DFT results

Ti2AlCa3Si3O14F (P-1, no. 2) by r2SCAN => separation between the STH level and the top of the valence band 2.53 eV, EST (hole) 1.06 eV